Relaxed structures from a DFT study of a free-standing (101) film of 6 cation layers cut from tetragonal (P42/nmc) ZrO2; indexed on a 3.6 × 3.6 × 5.2 Å cell, bare, doped with 2 In for Zr and 1 O vacancy per 45 Å² cell

They can include metastable forms, forms that only their symmetry keeps from distorting, and reference structures, such as a clean host or a free molecule. Many lattices were held, and may come from another functional. Learned potentials proposed many of the starting structures, and made any amorphous part.

A film (2 In, 47 O and 22 Zr atoms), relaxed in r2SCAN+rVV10:
71
Lattice="7.1895 0 0 3.5947 6.3247 0 0 0 30.5" pbc="T T F"
O 3.548 0.223 6.983
O 7.132 0.22 6.98
O 5.377 3.721 7.183
O 8.971 3.714 7.187
Zr 3.574 4.667 7.803
Zr 7.166 4.667 7.801
Zr 1.814 1.415 7.921
Zr 5.407 1.402 7.919
O 3.592 2.296 8.486
O 7.184 2.292 8.487
O 5.358 5.858 8.735
O 8.955 5.854 8.739
O 3.57 4.448 9.89
O 7.161 4.447 9.887
O 1.792 1.667 10.141
O 5.385 1.664 10.145
Zr 3.589 2.561 10.742
Zr 7.183 2.561 10.737
Zr 5.381 5.687 10.79
Zr 8.976 5.688 10.797
O 3.581 0.235 11.372
O 7.18 0.24 11.37
O 5.371 3.794 11.642
O 8.964 3.793 11.64
O 3.564 2.361 12.831
O 7.176 2.366 12.832
O 5.377 5.938 13.14
O 8.978 5.938 13.127
Zr 3.585 0.486 13.72
Zr 7.176 0.493 13.714
Zr 5.386 3.649 13.724
Zr 8.973 3.632 13.719
O 3.579 4.478 14.327
O 7.186 4.496 14.31
O 1.771 1.766 14.625
O 5.371 1.763 14.586
O 3.597 0.314 15.786
O 7.121 0.299 15.776
O 5.394 3.894 16.068
O 8.972 3.902 16.128
Zr 5.39 1.597 16.639
Zr 1.804 1.644 16.705
Zr 3.601 4.756 16.666
Zr 7.176 4.764 16.703
O 7.162 2.41 17.307
O 3.623 2.467 17.278
O 5.364 6.046 17.496
O 8.932 6.086 17.614
O 7.059 4.561 18.746
O 3.605 4.622 18.752
O 1.843 1.863 19.036
O 5.352 1.859 19.273
Zr 5.398 5.832 19.535
Zr 3.572 2.788 19.734
Zr 9.031 5.99 19.682
Zr 7.236 2.685 19.782
O 7.286 0.447 20.223
O 8.925 4.041 20.404
O 3.481 0.309 20.474
O 5.31 4.131 20.698
O 3.323 2.588 21.758
O 7.375 2.593 21.837
O 9.08 6.047 21.882
Zr 9.003 4.037 22.434
Zr 3.685 0.685 22.635
In 7.115 0.665 22.847
In 5.411 3.745 22.797
O 7.202 4.886 23.182
O 3.597 4.767 23.294
O 1.879 0.887 23.376
O 5.274 1.74 23.52

A film (2 In, 47 O and 22 Zr atoms), relaxed in r2SCAN+rVV10:
71
Lattice="7.1895 0 0 3.5947 6.3247 0 0 0 30.6" pbc="T T F"
O 3.625 0.193 7.014
O 7.206 0.196 7.018
O 5.37 3.692 7.22
O 8.967 3.69 7.22
Zr 3.583 4.639 7.837
Zr 7.177 4.641 7.838
Zr 1.737 1.387 7.956
Zr 5.335 1.377 7.954
O 3.559 2.265 8.524
O 7.155 2.27 8.521
O 5.393 5.833 8.77
O 8.984 5.827 8.777
O 3.59 4.42 9.923
O 7.178 4.421 9.928
O 1.764 1.64 10.181
O 5.362 1.639 10.179
Zr 3.563 2.535 10.775
Zr 7.156 2.534 10.78
Zr 5.368 5.661 10.828
Zr 8.961 5.661 10.833
O 3.571 0.214 11.408
O 7.165 0.206 11.41
O 5.373 3.767 11.678
O 8.972 3.768 11.681
O 3.578 2.339 12.87
O 7.156 2.333 12.868
O 5.375 5.907 13.165
O 8.96 5.915 13.179
Zr 3.566 0.465 13.754
Zr 7.173 0.457 13.756
Zr 5.372 3.609 13.756
Zr 8.978 3.614 13.766
O 3.584 4.471 14.347
O 7.171 4.447 14.367
O 1.771 1.736 14.629
O 5.356 1.737 14.662
O 3.491 0.267 15.817
O 7.2 0.29 15.822
O 8.991 3.856 16.112
O 5.369 3.882 16.168
Zr 1.791 1.556 16.698
Zr 5.401 1.622 16.728
Zr 7.202 4.723 16.7
Zr 3.577 4.745 16.75
O 7.205 2.444 17.316
O 3.576 2.371 17.364
O 8.954 6.028 17.5
O 5.299 6.059 17.695
O 3.395 4.522 18.791
O 7.238 4.603 18.776
O 5.448 1.786 19.076
O 1.75 1.866 19.331
Zr 8.977 5.842 19.546
Zr 3.667 2.648 19.789
Zr 7.15 2.786 19.764
Zr 5.405 5.942 19.784
O 3.674 0.418 20.281
O 5.335 3.971 20.395
O 7.055 0.279 20.529
O 8.848 4.191 20.798
O 7.062 2.586 21.816
O 3.628 2.586 21.865
O 5.443 6.048 21.955
In 5.343 3.93 22.557
Zr 7.261 0.663 22.684
In 3.501 0.612 22.831
Zr 8.921 3.688 22.775
O 3.403 4.862 23.231
O 5.431 0.964 23.353
O 7.272 4.738 23.375
O 1.64 1.777 23.586

A film (2 In, 47 O and 22 Zr atoms), relaxed in r2SCAN+rVV10:
71
Lattice="7.1895 0 0 3.5947 6.3247 0 0 0 31.5" pbc="T T F"
O 7.713 1.723 7
O 3.716 0.983 7.399
O 5.849 4.25 7.408
O 9.208 4.048 7.73
Zr 5.963 2.101 7.901
Zr 7.564 5.439 8.119
Zr 2.059 2.024 8.262
Zr 3.911 4.918 8.337
O 6.003 0.1 8.365
O 4.155 3.006 8.981
O 5.389 6.265 8.968
O 7.274 2.7 9.307
O 7.662 5.581 10.097
O 2.262 1.952 10.482
O 3.558 5.035 10.457
Zr 5.662 6.114 11.028
O 5.415 1.695 11.072
Zr 3.875 3.067 11.196
Zr 7.337 2.702 11.323
O 5.822 4.147 11.459
Zr 9.155 6.062 11.499
O 0.434 0.726 12.018
O 8.859 3.941 12.061
O 3.555 0.31 12.384
O 3.923 3.269 13.225
O 7.013 2.75 13.61
O 9.362 5.95 13.589
Zr 9.112 3.785 14.132
O 5.252 5.709 14.156
Zr 7.339 0.813 14.335
Zr 3.586 0.38 14.405
O 2.083 1.821 14.562
Zr 5.401 3.746 14.605
O 7.501 4.772 15.139
O 5.126 1.6 15.152
O 3.39 4.286 15.52
O 7.379 0.949 16.337
O 3.259 0.451 16.717
O 5.631 3.624 16.697
Zr 5.347 1.472 17.224
O 8.676 3.393 17.313
Zr 3.425 4.39 17.533
Zr 7.179 4.842 17.457
Zr 1.662 1.431 17.74
O 9.113 5.836 17.668
O 3.754 2.45 18.264
O 4.981 5.602 18.267
O 6.815 1.937 18.619
O 7.218 5.027 19.474
O 1.896 1.293 19.829
O 3.103 4.461 19.826
Zr 5.22 5.476 20.351
O 4.898 1.079 20.509
Zr 6.848 2.039 20.621
Zr 3.413 2.55 20.608
O 5.357 3.515 20.798
Zr 8.715 5.436 20.889
O 7.198 0.092 21.346
O 8.396 3.296 21.286
O 6.617 5.92 21.882
O 3.355 2.806 22.63
O 6.693 2.167 22.83
O 8.94 5.221 22.959
Zr 8.507 3.123 23.354
In 6.892 0.188 23.659
In 5.081 3.054 23.866
Zr 6.808 6.105 23.858
O 4.754 5.081 24.115
O 1.701 1.27 24.163
O 4.837 1.021 24.474
O 7.143 4.172 24.5

A film (2 In, 47 O and 22 Zr atoms), relaxed in r2SCAN+rVV10:
71
Lattice="7.1895 0 0 3.5947 6.3247 0 0 0 30.5" pbc="T T F"
O 3.548 0.2 7.024
O 7.146 0.2 7.024
O 5.377 3.696 7.227
O 8.971 3.697 7.227
Zr 3.575 4.644 7.844
Zr 7.17 4.645 7.842
Zr 1.806 1.383 7.963
Zr 5.4 1.387 7.963
O 3.588 2.273 8.527
O 7.182 2.272 8.529
O 5.362 5.832 8.78
O 8.957 5.834 8.778
O 3.57 4.425 9.932
O 7.166 4.426 9.93
O 1.789 1.643 10.183
O 5.383 1.643 10.186
Zr 3.585 2.538 10.783
Zr 7.181 2.54 10.778
Zr 5.381 5.661 10.837
Zr 8.972 5.664 10.835
O 3.579 0.214 11.414
O 7.176 0.216 11.412
O 5.376 3.77 11.686
O 8.965 3.77 11.682
O 3.571 2.342 12.871
O 7.185 2.342 12.875
O 5.375 5.914 13.18
O 8.971 5.911 13.165
Zr 7.168 0.467 13.741
Zr 3.582 0.465 13.763
Zr 5.372 3.624 13.774
Zr 8.966 3.609 13.761
O 3.569 4.466 14.368
O 7.176 4.463 14.359
O 5.367 1.738 14.627
O 1.798 1.737 14.662
O 3.639 0.275 15.83
O 7.131 0.3 15.804
O 5.363 3.86 16.119
O 8.972 3.867 16.173
Zr 5.375 1.548 16.684
Zr 1.769 1.626 16.735
Zr 3.576 4.767 16.712
Zr 7.154 4.728 16.751
O 7.144 2.424 17.32
O 3.599 2.368 17.408
O 5.352 6.045 17.504
O 9.027 6.026 17.652
O 3.779 4.53 18.773
O 7.01 4.631 18.81
O 1.791 1.739 19.121
O 5.342 1.8 19.428
Zr 5.355 5.839 19.554
Zr 3.531 2.739 19.728
In 7.201 2.743 19.758
In 8.93 5.984 19.751
O 9.039 4.016 20.472
O 0.159 0.234 20.68
O 3.363 0.292 20.669
O 5.283 4.124 20.841
O 3.369 2.585 21.924
O 7.335 2.61 21.958
O 8.94 5.92 22.131
Zr 8.964 3.946 22.47
Zr 3.608 0.624 22.685
Zr 7.092 0.631 22.667
Zr 5.354 3.688 22.753
O 3.684 4.788 23.309
O 7 4.811 23.299
O 1.753 0.856 23.427
O 5.343 1.711 23.476

A film (2 In, 47 O and 22 Zr atoms), relaxed in r2SCAN+rVV10:
71
Lattice="7.1895 0 0 3.5947 6.3247 0 0 0 30.5" pbc="T T F"
O 3.64 0.236 7.019
O 7.236 0.236 7.021
O 5.385 3.734 7.225
O 8.979 3.732 7.226
Zr 3.598 4.682 7.844
Zr 7.192 4.683 7.842
Zr 1.746 1.426 7.959
Zr 5.341 1.425 7.959
O 3.572 2.309 8.525
O 7.165 2.31 8.528
O 5.409 5.872 8.779
O 9.004 5.873 8.778
O 3.603 4.462 9.931
O 7.198 4.464 9.929
O 1.777 1.683 10.183
O 5.372 1.682 10.186
Zr 3.573 2.575 10.783
Zr 7.168 2.578 10.78
Zr 5.381 5.701 10.835
Zr 8.972 5.703 10.835
O 3.58 0.254 11.413
O 7.178 0.254 11.412
O 5.395 3.81 11.687
O 8.985 3.809 11.682
O 3.582 2.381 12.872
O 7.196 2.38 12.875
O 5.379 5.954 13.181
O 8.975 5.951 13.166
Zr 7.174 0.506 13.743
Zr 3.586 0.505 13.764
Zr 8.973 3.649 13.761
Zr 5.379 3.664 13.774
O 3.575 4.506 14.368
O 7.182 4.502 14.361
O 5.375 1.777 14.627
O 1.806 1.777 14.663
O 3.645 0.315 15.83
O 7.137 0.339 15.805
O 5.369 3.9 16.121
O 8.979 3.907 16.175
Zr 5.383 1.588 16.684
Zr 1.777 1.666 16.737
Zr 3.583 4.806 16.715
Zr 7.161 4.768 16.752
O 7.151 2.463 17.321
O 3.607 2.409 17.41
O 5.359 6.086 17.506
O 9.031 6.066 17.654
O 3.784 4.571 18.776
O 7.016 4.668 18.812
O 1.799 1.779 19.124
O 5.349 1.839 19.433
Zr 5.362 5.878 19.558
Zr 3.539 2.78 19.731
In 7.208 2.781 19.761
In 8.938 6.024 19.753
O 9.045 4.056 20.476
O 0.166 0.273 20.684
O 3.37 0.329 20.672
O 5.287 4.164 20.844
O 3.375 2.624 21.927
O 7.34 2.65 21.962
O 8.947 5.959 22.135
Zr 8.97 3.985 22.475
Zr 3.614 0.663 22.689
Zr 7.098 0.671 22.671
Zr 5.36 3.727 22.757
O 3.69 4.827 23.314
O 7.005 4.85 23.304
O 1.759 0.895 23.432
O 5.349 1.75 23.481

A film (2 In, 47 O and 22 Zr atoms), relaxed in r2SCAN+rVV10:
71
Lattice="7.1895 0 0 3.5947 6.3247 0 0 0 30.5" pbc="T T F"
O 0.16 0.216 7.009
O 3.748 0.217 7.011
O 5.504 3.711 7.215
O 9.098 3.715 7.214
Zr 3.713 4.662 7.833
Zr 7.309 4.661 7.833
Zr 1.873 1.4 7.949
Zr 5.466 1.408 7.948
O 3.692 2.29 8.516
O 7.288 2.288 8.516
O 5.524 5.851 8.77
O 9.12 5.854 8.766
O 3.719 4.443 9.92
O 7.316 4.443 9.919
O 1.899 1.662 10.176
O 5.493 1.662 10.172
Zr 3.696 2.557 10.771
Zr 7.289 2.556 10.771
Zr 5.499 5.683 10.828
Zr 9.095 5.684 10.821
O 3.704 0.233 11.403
O 7.296 0.234 11.402
O 5.51 3.79 11.673
O 9.105 3.79 11.673
O 3.722 2.359 12.863
O 7.29 2.359 12.864
O 5.501 5.934 13.158
O 9.097 5.936 13.171
Zr 3.702 0.484 13.748
Zr 7.302 0.485 13.749
Zr 5.503 3.624 13.755
Zr 9.097 3.649 13.752
O 3.709 4.485 14.348
O 7.296 4.486 14.347
O 1.909 1.76 14.609
O 5.504 1.758 14.666
O 3.653 0.304 15.816
O 7.354 0.304 15.815
O 9.098 3.881 16.097
O 5.503 3.908 16.158
Zr 1.909 1.596 16.656
Zr 3.694 4.756 16.719
Zr 7.312 4.756 16.719
Zr 5.503 1.633 16.751
O 3.678 2.453 17.315
O 7.328 2.453 17.315
O 9.098 6.015 17.494
O 5.504 6.088 17.66
O 3.666 4.674 18.807
O 7.34 4.674 18.807
O 5.502 1.682 19.103
O 1.908 1.707 19.454
Zr 9.097 5.846 19.549
Zr 5.503 5.905 19.701
In 3.736 2.736 19.759
In 7.269 2.735 19.759
O 5.503 3.973 20.516
O 3.85 0.182 20.654
O 7.155 0.182 20.654
O 9.097 4.125 20.827
O 3.878 2.551 21.976
O 7.127 2.552 21.976
O 5.502 5.894 22.075
Zr 5.502 3.919 22.498
Zr 3.642 0.593 22.67
Zr 7.362 0.592 22.67
Zr 9.096 3.639 22.736
O 3.581 4.759 23.303
O 7.423 4.759 23.303
O 5.502 0.782 23.402
O 1.907 1.655 23.491

A film (2 In, 47 O and 22 Zr atoms), relaxed in r2SCAN+rVV10:
71
Lattice="7.1895 0 0 3.5947 6.3247 0 0 0 30.6" pbc="T T F"
O 7.211 1.091 6.995
O 3.607 0.477 7.299
O 5.542 3.771 7.257
O 8.875 3.766 7.258
Zr 1.718 1.599 8.026
Zr 5.517 1.601 8.031
Zr 3.611 4.57 7.954
Zr 7.209 4.871 7.952
O 3.617 2.674 8.558
O 5.106 5.899 8.624
O 9.305 5.902 8.624
O 7.207 2.629 9.006
O 7.209 5.204 10.039
O 2.087 1.454 10.228
O 5.153 1.465 10.235
O 3.608 4.59 10.165
Zr 5.314 5.717 10.805
Zr 9.094 5.712 10.825
Zr 3.606 2.655 10.874
Zr 7.187 2.512 11.056
O 7.205 0.481 11.295
O 5.556 3.736 11.619
O 8.861 3.685 11.603
O 3.737 2.188 12.785
O 5.603 6.126 12.819
O 8.795 6.105 12.835
O 7.1 2.315 13.147
In 7.218 0.341 13.791
In 8.92 3.571 13.841
Zr 5.397 3.503 13.88
Zr 3.597 0.452 14.007
O 3.607 4.531 14.081
O 7.131 4.596 14.428
O 1.972 1.678 14.774
O 5.182 1.727 14.83
O 7.145 0.266 15.915
O 3.595 0.245 16.087
O 5.338 3.923 16.129
O 8.986 3.89 16.219
Zr 1.788 1.538 16.817
Zr 7.163 4.668 16.823
Zr 5.367 1.501 16.879
Zr 3.567 4.752 16.889
O 3.579 2.444 17.446
O 7.162 2.431 17.395
O 5.314 5.988 17.742
O 9.031 5.974 17.771
O 7.168 4.563 18.913
O 3.593 4.556 18.958
O 1.769 1.79 19.196
O 5.374 1.796 19.191
Zr 3.567 2.655 19.769
Zr 7.169 2.673 19.786
Zr 5.358 5.794 19.829
Zr 8.955 5.787 19.851
O 3.565 0.365 20.427
O 7.153 0.365 20.439
O 5.407 3.907 20.691
O 8.967 3.901 20.683
O 3.597 2.502 21.83
O 7.203 2.491 21.842
O 5.358 6.065 22.09
O 8.948 6.052 22.094
Zr 3.529 0.635 22.66
Zr 7.122 0.609 22.655
Zr 5.387 3.69 22.772
Zr 8.975 3.685 22.776
O 3.577 4.64 23.387
O 7.17 4.628 23.396
O 1.849 1.812 23.605
O 5.418 1.806 23.589

A film (2 In, 47 O and 22 Zr atoms), relaxed in r2SCAN+rVV10:
71
Lattice="7.1895 0 0 3.5947 6.3247 0 0 0 30.6" pbc="T T F"
O 7.164 1.09 7
O 3.57 0.478 7.298
O 5.49 3.769 7.256
O 8.839 3.771 7.252
Zr 1.673 1.596 8.029
Zr 5.468 1.597 8.029
Zr 3.57 4.562 7.952
Zr 7.167 4.87 7.956
O 3.568 2.666 8.572
O 5.063 5.9 8.625
O 9.264 5.899 8.626
O 7.167 2.653 8.991
O 7.165 5.246 10.038
O 2.014 1.457 10.236
O 5.128 1.459 10.235
O 3.571 4.596 10.157
Zr 5.273 5.702 10.816
Zr 9.058 5.701 10.816
Zr 3.57 2.655 10.879
Zr 7.164 2.482 11.036
O 7.164 0.453 11.367
O 5.515 3.711 11.565
O 8.817 3.711 11.563
O 3.573 2.13 12.779
O 5.514 6.125 12.854
O 8.817 6.123 12.854
O 7.168 2.314 13.107
Zr 7.166 0.376 13.839
In 5.399 3.51 13.831
In 8.931 3.512 13.831
Zr 3.572 0.409 14.014
O 3.571 4.564 14.04
O 7.164 4.603 14.452
O 1.834 1.566 14.773
O 5.313 1.563 14.773
O 7.172 0.158 15.885
O 3.575 0.234 16.095
O 5.339 3.806 16.222
O 8.992 3.809 16.221
Zr 1.786 1.476 16.848
Zr 5.353 1.479 16.85
Zr 7.165 4.617 16.801
Zr 3.571 4.663 16.914
O 7.165 2.346 17.401
O 3.568 2.387 17.461
O 5.304 5.931 17.749
O 9.042 5.935 17.751
O 7.18 4.505 18.899
O 3.582 4.497 18.971
O 1.769 1.734 19.204
O 5.367 1.738 19.203
Zr 3.567 2.594 19.789
Zr 7.163 2.619 19.781
Zr 5.353 5.739 19.835
Zr 8.953 5.737 19.834
O 3.559 0.304 20.429
O 7.153 0.311 20.437
O 5.408 3.853 20.689
O 8.968 3.85 20.689
O 3.605 2.441 21.841
O 7.198 2.44 21.84
O 5.352 6.007 22.092
O 8.945 6.005 22.091
Zr 3.521 0.562 22.663
Zr 7.115 0.563 22.658
Zr 5.384 3.632 22.775
Zr 8.974 3.632 22.775
O 3.573 4.582 23.388
O 7.168 4.584 23.395
O 1.842 1.756 23.6
O 5.435 1.755 23.6

A film (2 In, 47 O and 22 Zr atoms), relaxed in r2SCAN+rVV10:
71
Lattice="7.1895 0 0 3.5947 6.3247 0 0 0 30.6" pbc="T T F"
O 7.186 1.044 7.009
O 3.583 0.446 7.317
O 5.518 3.743 7.265
O 8.849 3.739 7.272
Zr 1.698 1.559 8.038
Zr 5.489 1.563 8.04
Zr 3.59 4.545 7.964
Zr 7.183 4.835 7.974
O 3.593 2.648 8.566
O 5.087 5.868 8.644
O 9.278 5.87 8.639
O 7.179 2.597 9.004
O 7.184 5.165 10.073
O 3.588 4.564 10.185
O 2.07 1.427 10.252
O 5.108 1.424 10.256
Zr 5.287 5.689 10.844
Zr 9.08 5.69 10.844
Zr 3.589 2.634 10.888
Zr 7.185 2.499 11.053
O 7.184 0.472 11.267
O 5.528 3.677 11.628
O 8.84 3.676 11.628
O 3.59 2.265 12.827
O 5.502 5.994 12.888
O 8.867 5.992 12.888
O 7.184 2.314 13.12
In 7.184 0.34 13.835
Zr 5.424 3.53 13.881
Zr 8.945 3.531 13.881
In 3.59 0.45 13.963
O 3.59 4.478 14.184
O 7.184 4.48 14.431
O 1.897 1.737 14.8
O 5.284 1.736 14.8
O 7.186 0.254 15.945
O 3.591 0.252 16.078
O 5.362 3.924 16.14
O 9.007 3.927 16.139
Zr 1.801 1.501 16.847
Zr 5.377 1.503 16.847
Zr 7.185 4.692 16.82
Zr 3.59 4.737 16.882
O 7.184 2.432 17.393
O 3.588 2.451 17.431
O 5.342 5.965 17.756
O 9.033 5.966 17.757
O 7.191 4.556 18.913
O 3.597 4.549 18.954
O 1.789 1.781 19.183
O 5.387 1.784 19.182
Zr 3.587 2.647 19.766
Zr 7.183 2.662 19.769
Zr 5.378 5.778 19.841
Zr 8.976 5.777 19.84
O 3.583 0.355 20.427
O 7.176 0.357 20.433
O 5.413 3.891 20.682
O 8.981 3.889 20.68
O 3.608 2.489 21.827
O 7.205 2.483 21.832
O 5.379 6.046 22.088
O 8.971 6.042 22.088
Zr 7.155 0.608 22.649
Zr 3.562 0.619 22.653
Zr 5.396 3.676 22.769
Zr 8.987 3.675 22.769
O 3.592 4.621 23.385
O 7.185 4.617 23.39
O 1.838 1.796 23.591
O 5.419 1.793 23.587

A film (2 In, 47 O and 22 Zr atoms), relaxed in r2SCAN+rVV10:
71
Lattice="7.1895 0 0 3.5947 6.3247 0 0 0 30.8" pbc="T T F"
O 9.093 4.098 7.022
O 3.712 0.686 7.214
O 7.157 0.505 7.373
O 5.339 3.578 7.352
Zr 5.397 1.598 7.96
Zr 3.551 4.739 8.01
Zr 1.854 1.365 8.122
Zr 7.353 4.669 8.058
O 7.507 2.746 8.706
O 5.594 5.768 8.685
O 3.373 2.671 8.83
O 8.885 5.722 8.927
O 5.555 1.654 10.007
O 3.715 4.889 10.134
O 1.647 1.36 10.288
O 7.114 4.623 10.361
Zr 3.611 2.562 10.852
Zr 7.201 2.595 10.945
Zr 5.445 5.686 10.969
Zr 9.031 5.725 11.003
O 3.734 0.59 11.5
O 9.154 3.645 11.53
O 5.238 3.514 11.663
O 7.019 0.515 11.913
O 7.213 3.007 13.126
O 5.69 5.581 13.08
O 3.532 2.476 13.169
O 8.627 5.522 13.235
Zr 3.565 0.502 13.791
Zr 5.295 3.492 13.784
Zr 9.063 3.568 13.836
In 7.149 0.39 13.999
O 3.685 4.634 14.397
O 5.398 1.507 14.623
O 1.659 1.568 14.65
O 6.88 6.202 15.693
O 8.789 4.09 15.832
O 5.686 3.714 15.966
O 7.126 0.259 16.21
In 3.659 4.504 16.632
Zr 1.881 1.236 16.746
Zr 5.585 1.605 16.817
O 3.602 2.313 16.769
Zr 7.243 4.663 17.011
O 7.451 2.469 17.459
O 5.462 5.758 17.787
O 8.553 6.206 17.837
O 3.153 4.261 18.679
O 5.417 2.298 18.929
O 2.084 1.672 19.091
O 7.191 4.51 19.177
Zr 7.415 2.482 19.655
Zr 9.122 5.583 19.731
O 7.236 0.355 19.837
Zr 5.619 5.918 19.841
Zr 3.714 2.704 19.909
O 3.892 0.482 20.465
O 8.981 3.691 20.778
O 4.96 4.231 20.857
O 6.752 2.329 21.62
O 1.86 0.271 21.988
O 9.29 5.939 22.009
O 3.594 2.514 22.081
Zr 3.923 0.491 22.566
Zr 5.398 3.613 22.776
Zr 9.207 3.849 22.813
Zr 7.319 0.819 22.896
O 7.189 4.775 23.157
O 3.793 4.728 23.557
O 5.382 1.655 23.679
O 8.457 2.236 23.778
